First-principles data

| formula | system | functional | remark | E_TS relative to neutral DB + HF(g) [eV] |
|---|---|---|---|---|
| SiO2 on Si0.5Ge0.5(001) strained to Si | Si dangling bond (backed by two Si and one Ge, a model of the Pb1 centre) near the interface, 1.0 Å into the Si0.5Ge0.5 from interface 1, total charge 0, reaction: Si• + HF → Si-F + H | r2SCAN+rVV10 | one path at one site in one model; a route with other bond changes is lower; the released atom ends up bonded, not free; not checked against measurements | 1.34 |